Computed values

Dy2PrK3Te6 (C2/m, monoclinic) was studied in r2SCAN+rVV10, where its nearest-neighbour bond length d(Dy–Te) equals 3.10 Å, its nearest-neighbour bond length d(Pr–Te) equals 3.19 Å and its nearest-neighbour bond length d(K–Te) equals 3.43 Å.
Within DFT (r2SCAN), NiPt2Au (P4/mmm) is found to have a nearest-neighbour bond length d(Ni–Pt) of 2.58 Å and a distance between nearest gold atoms of 2.79 Å.
Rh2TiGa (I4/mmm) was studied in DFT (r2SCAN), where its nearest-neighbour bond length d(Rh–Ga) equals 2.64 Å and its nearest-neighbour bond length d(Rh–Ti) equals 2.64 Å.
Within r2SCAN+rVV10, C15H12Ag2N4O6S (P-1, triclinic) is found to have a nearest-neighbour bond length d(Ag–O) of 2.31 Å.
Within DFT (r2SCAN), Ga8Rh3Tm3 (Immm, orthorhombic) is found to have a distance between nearest gallium atoms of 2.51 Å, a nearest-neighbour bond length d(Rh–Ga) of 2.53 Å, a nearest-neighbour bond length d(Tm–Rh) of 2.91 Å and a nearest-neighbour bond length d(Tm–Ga) of 3.00 Å.
Within r2SCAN+U+rVV10, CoMgKCl5 (C2/c, monoclinic) is found to have a nearest-neighbour bond length d(Co–Cl) of 2.27 Å, a nearest-neighbour bond length d(Mg–Cl) of 2.40 Å and a nearest-neighbour bond length d(K–Cl) of 3.06 Å.
GaEu2O3F (P4/nmm, tetragonal) was studied in DFT (r2SCAN), where its nearest-neighbour bond length d(Ga–O) equals 1.89 Å, its nearest-neighbour bond length d(Eu–O) equals 2.42 Å and its nearest-neighbour bond length d(Eu–F) equals 2.50 Å.
Heusler AlZrPd2 was studied in DFT (r2SCAN), where its nearest-neighbour bond length d(Pd–Al) equals 2.78 Å and its nearest-neighbour bond length d(Pd–Zr) equals 2.78 Å.